Computed values

We ran HSE on orthorhombic intermetallic CaRhSn2(0 0 1) in Cmcm (thickness t = 7.5 Å) (remark: doubtful) and found that its N(E) within ~0.2 eV of EF is 0.349 states/eV per atom.

We ran r²SCAN on BaPdSb2 in Cmcm and found that its atomic volume is 28.5 Å^3/atom.

When tetragonal neptunium palladium germanide NpPd2Ge2 in I4/mmm is calculated with LDA, the N(E) within ~0.2 eV of EF is 2.254 states/eV per atom, the degree of spin polarisation around EF is 67.13 % and the maximum site-projected spin moment is 3.521 μB.

When tetragonal hafnium platinum indium antimonide Hf2Pt2InSb in I-42d is calculated with PET-OMat-S (machine-learned potential), the enthalpy of formation is -0.90 eV per atom.